Simulation summary

* gas-phase reaction Ge(OtBu)4 → Ge(OH)(OtBu)3 + Me2C=CH2: PBE0-D3(BJ) (remark: not checked against measurements) enthalpy change of the reaction at 298 K 69.2 kJ mol⁻¹, entropy of reaction at 298 K and 1 bar 212 J/(mol K)
* gas-phase reaction SbI3 + NH3 → SbI2(NH2) + HI: CCSD(T)//PBE0-D3(BJ) (remark: not checked against measurements) enthalpy change of the reaction at 298 K 87.6 kJ mol⁻¹
* gas-phase reaction SiH2Cl2 → SiCl2 + H2: PBE0-D3(BJ) enthalpy change of the reaction at 298 K 154.7 kJ mol⁻¹, entropy of reaction at 298 K and 1 bar 125 J/(mol K)
* the gas-phase reaction Hf(N(CH3)2)3Cp + Si(NH2)4 → Hf(NHSi(NH2)3)(N(CH3)2)3 + CpH, second reactant: a molecular model of an amino group; surface modeled: silicon nitride: ωB97M-V//ωB97X-D3(BJ) (remark: not checked against measurements; the new group bends back onto the metal, which a surface may not allow) ΔH of reaction at 298 K 38.8 kJ mol⁻¹, Gibbs free energy of reaction at 100 °C and 1 bar 31.5 kJ mol⁻¹, Gibbs free energy of reaction at 200 °C and 1 bar 30.7 kJ mol⁻¹, Gibbs free energy of reaction at 300 °C and 1 bar 30.2 kJ mol⁻¹, Gibbs free energy of reaction at 400 °C and 1 bar 29.9 kJ mol⁻¹
* gas-phase addition reaction of MoO2I2 with CH3OH giving MoO(CH3O)(OH)I2: ωB97M-V//ωB97X-D3(BJ) (remark: not checked against measurements) ΔH of reaction at 298 K -32.9 kJ mol⁻¹, Gibbs free energy of reaction at 100 °C and 1 bar 29.3 kJ mol⁻¹, Gibbs free energy of reaction at 200 °C and 1 bar 46.1 kJ mol⁻¹, Gibbs free energy of reaction at 300 °C and 1 bar 62.6 kJ mol⁻¹, Gibbs free energy of reaction at 400 °C and 1 bar 78.9 kJ mol⁻¹
* gas-phase reaction SiF3(OiPr) → SiF3(OH) + propene: ωB97M-V//PBE0-D3(BJ) (remark: not checked against measurements) enthalpy change of the reaction at 298 K 63.9 kJ mol⁻¹, ΔG_rxn at 298 K and 1 bar 12 kJ mol⁻¹, ΔG_rxn at 500 K and 1 bar -25 kJ mol⁻¹, ΔG_rxn at 700 K and 1 bar -63 kJ mol⁻¹
* the gas-phase reaction Ir(EtCp)(cod) → Ir(cyclo[C(CH2)CHCHCHCH])(cod) + CH3, cod: 1,5-cyclooctadiene: ωB97M(2)//PBE0-D3(BJ) (remark: not checked against measurements) molar reaction enthalpy at 298 K 344.8 kJ mol⁻¹
* gas-phase reaction Sb(OMe)3 + H2O → Sb(OH)(OMe)2 + MeOH: CCSD(T)//PBE0-D3(BJ) (remark: not checked against measurements) enthalpy change of the reaction at 298 K 2.4 kJ mol⁻¹
* gas-phase reaction SbH2(OtBu) → SbH2(OH) + Me2C=CH2: PBE0-D3(BJ) (remark: not checked against measurements) enthalpy change of the reaction at 298 K 65.2 kJ mol⁻¹, entropy of reaction at 298 K and 1 bar 172 J/(mol K)
* gas-phase reaction cyclo[CH2CH2CH2CH2CH2CH2CH2CH2] → cyclo[CH2CH2CH2CH2CH2CH2CHCH] + H2: rev-vdW-DF2//PBE0-D3(BJ) (remark: not checked against measurements) molar reaction enthalpy at 298 K 105.7 kJ mol⁻¹
* gas-phase insertion WH2Cp2 + SiCl2 → WH(SiHCl2)Cp2: r²SCAN-D4//ωB97X-D3(BJ) (remark: the same calculation in ωB97M-V missed its lab check on transition metals' reaction enthalpies) ΔH of reaction at 298 K -214.3 kJ mol⁻¹
* gas-phase reaction SiH2Me2 + NH3 → SiH2Me(NH2) + CH4: PBE0-D3(BJ) enthalpy change of the reaction at 298 K -47.4 kJ mol⁻¹, entropy of reaction at 298 K and 1 bar 4 J/(mol K)
* gas-phase abstraction MoH2Cp2 + H → MoHCp2 + H2: PW6B95-D3(BJ)//ωB97X-D3(BJ) (remark: the same calculation in ωB97M-V missed its lab check on transition metals' reaction enthalpies) ΔH of reaction at 298 K -152.2 kJ mol⁻¹
* gas-phase reaction SiBr2(CH3)2 → SiBr2CH3 + CH3: rev-vdW-DF2//PBE0-D3(BJ) (remark: not checked against measurements) molar reaction enthalpy at 298 K 359.4 kJ mol⁻¹
* the gas-phase reaction TiF3 → TiF2 + F: RPBE//PBE0-D3(BJ) molar reaction enthalpy at 298 K 617.6 kJ mol⁻¹
* gas-phase oxidative addition MoCp2 + Si2H6 → Mo(SiH3)2Cp2: ωB97M-V//ωB97X-D3(BJ) (remark: this method missed its lab check on transition metals' reaction enthalpies) ΔH of reaction at 298 K -175.4 kJ mol⁻¹, Gibbs free energy of reaction at 100 °C and 1 bar -101.8 kJ mol⁻¹, Gibbs free energy of reaction at 200 °C and 1 bar -82.6 kJ mol⁻¹, Gibbs free energy of reaction at 300 °C and 1 bar -63.5 kJ mol⁻¹, Gibbs free energy of reaction at 400 °C and 1 bar -44.7 kJ mol⁻¹